Simulation summary

NbRu3Co2Al4 (P4mm), (110) facet, film 8.5 angstroms in thickness; PBEsol; surface energy σ 2.33 J m-2
ScNi2Si (P63/mmc); r2SCAN; density of electronic states g(E) within roughly 0.4 eV on either side of the Fermi level 0.481 states/eV per atom
zinc-blende HgSe, Co-for-Hg substitution, 1 of 27 replaced; LDA (remark: doubtful: the moment doesn't fit the electron count, so bands are partly filled on this k-mesh); net spin magnetisation per cell 2.831 μ_B; maximum local spin moment 2.208 μ_B
YMnSiN (P4/nmm), (100) facet, film 3.6 angstroms in thickness; PBEsol; net spin moment 0.12 μ_B/atom
RuIrO4 (I41md), (110) facet, film 4.5 angstroms in thickness; r2SCAN; average nearest-neighbor distance ⟨d_NN⟩ 1.904 Å; height difference between the highest and lowest nuclei in the film 4.013 Å; minimum interatomic distance 1.873 Å
ZrNbRuC (P-6m2), W-for-Nb substitution, 1 of 8 replaced; MS1 (remark: doubtful: it includes the strain energy of another functional's geometry); substitution energy 0.91 eV
In7P2Sb5 (Cm), neutral vacant Sb site (site 1 of 5), vs. pure elements, 42 atoms/cell; r2SCAN; E_f 2.32 eV
MgRuIrGe (F-43m), Sn-for-Mg substitution, 1 of 8 replaced; PBEsol; density of electronic states g(E) within roughly 0.4 eV on either side of the Fermi level 0.315 states/eV per atom
CmAs (Fm-3m), (001) facet, film 11.6 angstroms in thickness; PBEsol (remark: doubtful); spin polarization P close to the Fermi level 20.47 %
CrPdAs (Pnma), (010) facet, film 5.7 angstroms in thickness; r²SCAN+rVV10; density of electronic states g(E) within roughly 0.2 eV on either side of the Fermi level 0.613 states/eV per atom; spin polarization P close to the Fermi level 5.01 %; maximum local spin moment 3.666 μ_B
ZnAs4 (P21/c); r2SCAN; average volume per atom 22.0 Å3/atom
Pb2Sn2S3Se (P4mm); r2SCAN; ΔE_f -0.54 eV/atom